Sr₂Sb₂Te (No. 139), (101)-oriented surface, 12.5 Å thin film
functional: HISS
computed E_g: 0.50 eV

TaNb₂W₈ (No. 12), (100)-oriented surface, 7.8 Å thin film
functional: r²SCAN+rVV10
vacuum work function: 3.98 eV

La₂Rh₄AuAs₃ (No. 115), neutral lanthanum-on-rhodium antisite (LaRh) (site 2 of 3), 30-atom cell, chemical potentials of the pure elements
functional: r²SCAN+SOC
remark: doubtful: it includes the strain energy of another functional's geometry
ΔE_f: 0.96 eV

AgCuAsO4 (I-4), neutral Cu-on-Ag antisite, 28-atom cell
functional: BEEF-vdW
total spin moment m_s of the cell: 3.927 Bohr magnetons
maximum local spin moment: 0.510 Bohr magnetons

Hf₄MoWSi₄ (No. 83)
functional: HSE06
volume per atom: 16.5 Å3/atom

Mo3VSe7Te (Cm), sheet, 2 layers
functional: r²SCAN+D3(BJ)
mean nearest-neighbour (NN) spacing: 2.512 angstrom
distance between the outermost atomic planes: 9.967 angstrom
average layer spacing d_avg: 6.454 angstrom

Au₅Cu₄, (001) slab, ≈7 Å thick, Au → Ag substitution at the outermost Au sites
functional: SOGGA
DOS within ~0.2 eV of E_F: 0.267 states/eV per atom

In₃AlN₃As (No. 156), substitutional sulfur impurity at the arsenic site (SAs), 1 in every 4 substituted
functional: HSE06
DOS within ~0.4 eV of E_F: 0.043 states/eV per atom